Simulation summary

compound  symmetry  theory  result
Na₃FeSc₂Ir₂O₉  No. 160  r²SCAN  density 6.43 g cm⁻³; energy relative to competing phases 67 meV per atom; cohesive energy (E_coh) 5.35 eV per atom
BiZr2O2  I4/mmm  r²SCAN  density 8.63 g cm⁻³; energy relative to competing phases 67 meV per atom; cohesive energy (E_coh) 6.24 eV per atom; Fermi-level density of states 0.30 per eV per atom
Ge₂Bi₅  No. 1  r2SCAN+rVV10  density 8.54 g cm⁻³; energy relative to competing phases 58 meV per atom; cohesive energy (E_coh) 2.92 eV per atom; Fermi-level density of states 0.09 per eV per atom
YIn₄N₅  No. 62  r²SCAN  density 6.56 g cm⁻³; energy relative to competing phases 162 meV per atom; cohesive energy (E_coh) 4.08 eV per atom
Ca2Pd2O5  Pbam  r²SCAN  density 5.48 g cm⁻³; energy relative to competing phases 55 meV per atom; cohesive energy (E_coh) 4.72 eV per atom
Sc₂MoO₅  No. 14  r²SCAN  density 4.87 g cm⁻³; energy relative to competing phases 50 meV per atom; cohesive energy (E_coh) 6.64 eV per atom; Fermi-level density of states 0.07 per eV per atom
La₂TiWS₆  No. 2  r2SCAN+rVV10  density 5.58 g cm⁻³; energy relative to competing phases 67 meV per atom; cohesive energy (E_coh) 5.85 eV per atom; Fermi-level density of states 0.29 per eV per atom
ordered Sc₀.₂₅Al₀.₇₅N  No. 221  r²SCAN  density 4.11 g cm⁻³; energy relative to competing phases 307 meV per atom; cohesive energy (E_coh) 5.71 eV per atom
MgSb₅  No. 12  r2SCAN+rVV10  density 5.96 g cm⁻³; cohesive energy (E_coh) 2.75 eV per atom; Fermi-level density of states 0.058 per eV per atom
LaPtSb  No. 216  r²SCAN  density 9.46 g cm⁻³; energy relative to competing phases 43 meV per atom; cohesive energy (E_coh) 5.35 eV per atom
Cs₆GaSb₃  No. 11  r2SCAN+rVV10  density 4.73 g cm⁻³; energy relative to competing phases -58 meV per atom; cohesive energy (E_coh) 2.24 eV per atom
Fe₂Sn₁₃  No. 2  r²SCAN  density 6.86 g cm⁻³; energy relative to competing phases 204 meV per atom; cohesive energy (E_coh) 3.24 eV per atom; Fermi-level density of states 0.44 per eV per atom
TaSe  P21/m  r2SCAN+rVV10  density 10.61 g cm⁻³; energy relative to competing phases 26 meV per atom; Fermi-level density of states 0.40 per eV per atom
Cr₂GeO₅  No. 2  r2SCAN+U+rVV10  density 5.44 g cm⁻³; energy relative to competing phases 34 meV per atom
BaCuGaP₂  No. 74  r²SCAN  density 5.35 g cm⁻³; energy relative to competing phases 11 meV per atom; cohesive energy (E_coh) 3.85 eV per atom; Fermi-level density of states 0.01 per eV per atom
Ga₃CrTe₆  No. 13  r2SCAN+rVV10  density 5.71 g cm⁻³; energy relative to competing phases 8 meV per atom; cohesive energy (E_coh) 3.18 eV per atom; Fermi-level density of states 0.07 per eV per atom